Q: What does r2SCAN+SOC give for IrWO5 in Pm?
A: The density of states within about 0.4 eV of the Fermi level is 0.256 states/eV per atom.

Task: estimate the HISS result for Sr2FeRuO6 in Fm-3m.
Answer: shear modulus (Hill average) 108.8 GPa, Young's modulus (Hill average) 274.7 GPa, largest spin moment on one atom 4.210 μB, energy of mixing from SrFeO3 and SrRuO3 in the Pm-3m structure -168.5 meV/atom, Poisson's ratio (Hill average) 0.262 and longitudinal speed of sound in a polycrystal 7.508 km/s

Task: estimate the HISS result for ZrTa2NbN4 in P-6m2.
Answer: calculated band gap 0.0 eV

Q: What does r2SCAN+D3(BJ) give for a LaZrCu(001) slab in Cmcm (9.9 Å thick film)?
A: The density of states within about 0.2 eV of the Fermi level is 1.024 states/eV per atom.

Q: What does DFT (PBEsol) give for a ScTi2N2(010) slab in Immm (8.2 Å thick film)?
A: The work function is 3.1 eV.

Q: What does hybrid DFT (HSE06) give for an AuGaS2(11-20) slab in R-3m (3.6 Å thick film)?
A: The surface energy is 0.0 J/m2.

Task: estimate the vdW-DF2 result for Ti3Cu4Si2 in P-62m.
Answer: density of states within about 0.4 eV of the Fermi level 0.555 states/eV per atom

Q: What does DFT-LDA give for the (110) surface of Co3Cu in P4/mmm (8.7 Å film)?
A: The net moment is 1.2 μB/atom.